amorphous InGaZnO4 (cooled at 270 K/ps), O atom (bonded to 2 In, 1 Ga and 1 Zn; to 1 In, 1 Ga and 1 Zn without the defect; 3.80 Å from the defect) at interstitial H (charge -1; as H on metal; nearest metals Zn at 1.6 Å, Zn at 1.8 Å, In at 2.7 Å, Zn at 3.2 Å and Zn at 3.6 Å) by HSE06 on r2SCAN geometries (remark: such values missed their lab check; a learned potential made the glass; the structure isn't a minimum in HSE06; usually not the lowest form at this charge) => ¹⁷O quadrupole coupling C_Q (eQV_zz/h) 3.38 MHz
non-crystalline In-Zn oxide of metal composition In:Zn = 1:3, O atom (bonded to 5 Zn; to 4 Zn without the defect; 2.61 Å from the defect) at interstitial H (charge -1; as H on metal; nearest metals Zn at 1.7 Å, Zn at 1.8 Å, Zn at 2.5 Å, Zn at 2.6 Å and Zn at 3.0 Å) by LAK on r2SCAN geometries (remark: such values missed their lab check; a learned potential made the glass; usually not the lowest form at this charge; includes a lasting rearrangement of the glass) => ¹⁷O quadrupole coupling C_Q (eQV_zz/h) 0.60 MHz
amorphous mixed oxide of indium, gallium and zinc in the atomic proportions 4:2:3, O atom (neighbours Zn at 1.96 Å (which has 4 O), Ga at 2.02 Å (3 O), Zn at 2.06 Å (4 O), In at 2.09 Å (6 O); 3.17 Å from the defect) at an O vacancy holding one H (charge -1; as H on metal; the missing O was bonded to 1 In, 1 Ga and 1 Zn; nearest metals Ga at 1.4 Å, In at 1.8 Å, Zn at 2.2 Å, In at 3.2 Å and Zn at 3.3 Å) by r²SCAN (remark: such values missed their lab check; a learned potential made the glass; it may ionize in a larger cell; metals trap two of the electrons, and in HSE06 such forms are almost never as stable as charge +1) => ¹⁷O quadrupole coupling C_Q (eQV_zz/h) 1.94 MHz, electric-field-gradient (EFG) asymmetry η 0.73